According to HSE06, the Au-Ag-In-Ga compound Au8Ag2InGa (P2/m, no. 10) has a density of states within about 0.4 eV of the Fermi level of 0.246 states/eV per atom.
At the r²SCAN level, cesium sodium bromide (CsNaBr2) (P4/nmm, no. 129) (biaxial ε_∥ = -1.5%, (001) plane) shows a volume of 37.3 Å³ per atom.
According to LDA, La2Mo2C3 (C2/m) has a density of states within about 0.2 eV of the Fermi level of 0.400 states/eV per atom.
According to PET-OMat-S (machine-learned potential), the Pt-Pd-Cd compound PtPd6Cd (P4/mmm, no. 123) has an elastic constant C44 of 62.13 GPa, a Poisson's ratio (Hill average) of 0.375, a longitudinal speed of sound in a polycrystal of 4.140 km/s, a transverse speed of sound in a polycrystal of 1.850 km/s and an elastic Debye temperature of 247.4 K.
At the PET-MAD-S 1.6 (machine-learned potential) level, Hf4BC3 (Pm-3m, no. 221) shows a volume of 12.8 Å³ per atom.
At the r²SCAN level, Ag2ZnSnSTe3 (Cm, no. 8) shows a volume of 29.6 Å³ per atom.
According to PBEsol, calcium zinc oxide (CaZn7O8) (P3m1, no. 156) has a mean electron effective mass of 0.18 electron masses.
According to PET-OMAD-S (machine-learned potential), Cu2GeSeS2 (Cc, no. 9) has a shear modulus (Hill average) of 28.55 GPa, a Young's modulus (Hill average) of 76.12 GPa, a Poisson's ratio (Hill average) of 0.333, a longitudinal speed of sound in a polycrystal of 4.766 km/s, a transverse speed of sound in a polycrystal of 2.385 km/s and an elastic Debye temperature of 299.0 K.
At the r²SCAN+rVV10 level, the Ti-Cu-Al compound Ti3Cu2Al (P4/mmm, no. 123) shows a calculated band gap of 0.00 eV.
According to rMS-RPBEl, α-cristobalite silica (under +4.5% shear between [001] and [110]) has a calculated band gap of 6.13 eV. Experimentally, unstrained SiO2 (phase not stated) has a band gap of 9.0 eV (300 K).
At the EAM (force field) level, Ta2W9Mo (P-3m1) (-0.8% biaxial strain in the (11-20) plane) shows an energy relative to the unstrained cell of 3.356 meV/atom and a mean in-plane stress, positive in tension of -4.217 GPa.
According to HSE06, Sr4In2Cu6Sn3Ge5 (Fmm2, no. 42) has a calculated band gap of 0.00 eV.